C16H20CoN14 (P-1) by r2SCAN+rVV10 → ⟨V_Bader⟩(Co) 9.5 Å³, ⟨V_Bader⟩(C) 7.4 Å³, ⟨V_Bader⟩(N) 15.4 Å³, ⟨V_Bader⟩(H) 5.3 Å³
La3Cu2In7 (Cmmm) by r²SCAN → hyperbolic spectral bandwidth Δ(ħω) 0.00 eV, average imaginary part of the interband relative permittivity (800–2500 nm) 40
BaAu6Si2 (P4/mmm) by r²SCAN → enthalpy of formation -0.30 eV atom⁻¹
Na2PbHgF8 (P2/m) by r²SCAN → DOS effective mass md* of the conduction band 0.87 m₀, 300 K effective density of conduction-band states NC 2e+19 per cm³, energy offset of the second conduction band from the first 1.79 eV, mh 4.0 m₀, mdh* 8.7 m₀, valence band effective density of states Nv at 300 K 6.4e+20 per cm³
BaSr4S5 (Immm) by r2SCAN+rVV10 → ratio of bulk to shear moduli (K/G) 1.57, compressional wave velocity 5.05 km/s, transverse elastic wave velocity vt 2.97 km/s, Debye sound velocity vD 3.29 km/s, Debye temperature 321 K, glass limit of κ_lat 0.66 W/mK
CoP2O7 (P21/c) by r2SCAN+U → cobalt electric field gradient (Vzz) -14.6 ×10²¹ V/m², ηQ(Co) 0.16, size of the Co NMR quadrupolar coupling CQ 148 MHz, highest NQR transition frequency for Co 31.7 MHz
MnPd6Ga5 (Cmmm) by r²SCAN → first-neighbor distance r(Pd–Ga) 2.61 Å, first-neighbor distance r(Mn–Pd) 2.71 Å
CaYb2SbBr3 (P4/mmm) by r2SCAN+rVV10 → ⟨V_Bader⟩(Ca) 14.4 Å³, ⟨V_Bader⟩(Yb) 17.9 Å³, ⟨V_Bader⟩(Sb) 46.5 Å³, ⟨V_Bader⟩(Br) 39.6 Å³
Zr5Pt (Cm) by r²SCAN → (ρλ)_max (worst transport axis) 21.5 ×10⁻¹⁶ Ω m²
La4Ir2Pt (I-42d) by r²SCAN → enthalpy of formation -0.91 eV atom⁻¹
SrYAl3O7 (Cmm2) by r2SCAN shifted to the HSE06 gap → a-axis refractive index at 589 nm 1.74, refractive index n along [010] at λ = 589 nm 1.72, RI at 589 nm (along c) 1.72
ScZr2Co3 (P4/mmm) by r²SCAN → average QTAIM charge of Sc 1.47 e, average QTAIM charge of Zr 1.36 e, average QTAIM charge of Co -1.40 e
La2Ir4GaAs3 (P-4m2) by r²SCAN → CIE 1976 lightness 72, a* coordinate in CIELAB color space 4, CIELAB b* -1, metric chroma C*ab 4
Rb2Li2USe4 (C2/m) by r2SCAN+rVV10 → rubidium electric field gradient (Vzz) -2.03 ×10²¹ V/m², ηQ(Rb) 0.09, size of the Rb NMR quadrupolar coupling CQ 6.54 MHz, highest NQR transition frequency for Rb 3.28 MHz, lithium electric field gradient (Vzz) -0.036 ×10²¹ V/m², ηQ(Li) 0.54
AuSn (Fddd) by r²SCAN → theoretical band-gap energy 0.00 eV [experimental value: AuSn (B8_1, P63/mmc): band gap 0 eV (a metal, no gap)]
MoF3 (Pm-3m) by HSE → max. abs. magnetic moment per Mo atom (within atomic spheres) 1.73 Bohr magnetons [experimental value: MoF3 (rhombohedral VF3 type, R-3c): ordered moment 3 μB (for Mo, approximate, neutron diffraction)]
Ce2Ir5B4 (Fmmm) by r²SCAN → magnetization M 0.19 μ_B/atom
ordered AuTe0.5S0.5 (Cm) by r2SCAN+rVV10 → ε″ (interband, 0.5 eV) 0.00, ε″ (interband, 0.75 eV) 0.01, ε″ (interband, 1 eV) 1.7, ε″ (interband, 1.25 eV) 12, ε″ (interband, 1.5 eV) 20, ε″ (interband, 2 eV) 20
TlCd2NpO6 (R3) by r²SCAN → thallium electric field gradient (Vzz) 8.47 ×10²¹ V/m², ηQ(Tl) 0.00
CaAgAu2 (P4/mmm) by r²SCAN → ε″ (interband, 3 eV) 5.5, ε″ (interband, 5 eV) 4.6
PdGaRhO6 (P42nm) by HSE → theoretical band-gap energy 1.30 eV
NaAgAlF6 (P42nm) by r²SCAN → enthalpy of formation -2.80 eV atom⁻¹
TiVCP (P63mc) by r²SCAN → size of the V NMR quadrupolar coupling CQ 2.10 MHz, highest NQR transition frequency for V 0.450 MHz, carbon electric field gradient (Vzz) 0.28 ×10²¹ V/m², ηQ(C) 0.00, phosphorus electric field gradient (Vzz) -3.54 ×10²¹ V/m², ηQ(P) 0.00
SrMgGa2Al (I-4m2) by r²SCAN → aluminum electric field gradient (Vzz) -0.73 ×10²¹ V/m², ηQ(Al) 0.00, size of the Al NMR quadrupolar coupling CQ 2.58 MHz, highest NQR transition frequency for Al 0.774 MHz
Tl2LaPrS4 (P2/m) by r2SCAN+rVV10 shifted to the HSE06 gap → static index of refraction (electronic only) 2.56, high-frequency dielectric constant 6.53, index of refraction at 589 nm 2.74, optical birefringence (λ → ∞) 0.008, double refraction for 589 nm light 0.012, photon energy hν at the 1 per micron onset of direct absorption 3.11 eV
Zr2PS (R3m) by r²SCAN → (ρλ)_max (worst transport axis) 14.2 ×10⁻¹⁶ Ω m²
Ca6Ga2Sb (Immm) by r²SCAN → number of electrons per f.u. not assigned to any atom 0.49
Mg6IrBi2 (Immm), 193Ir Mössbauer spectrum by r2SCAN+rVV10 → Ir Mössbauer isomer shift with respect to iridium metal 0.91 mm/s
CaAu10Bi (Pmmm) by r²SCAN → plasma frequency ωp 4.44 eV, rms Fermi velocity ⟨v_F²⟩^(1/2) 6.70 ×10⁵ m/s, ρ·λ 17.9 ×10⁻¹⁶ Ω m², lowest Drude plasma frequency 3.71 eV, maximum plasma energy ħω_p 5.35 eV, figure of merit ρλ along the optimal transport axis 13.3 ×10⁻¹⁶ Ω m²
Sn6TeSe3S2 (C2/m) by r2SCAN+rVV10 → first-neighbor distance r(Sn–S) 2.66 Å, first-neighbor distance r(Sn–Se) 2.75 Å, first-neighbor distance r(Sn–Te) 3.14 Å
Hf4S (P2/c) by r²SCAN → density of states at the Fermi energy 0.52 per eV per atom
NbNi3Se4 (P-43m) by r²SCAN → local magnetic moment on Ni 0.80 Bohr magnetons, local magnetic moment on Se 0.10 Bohr magnetons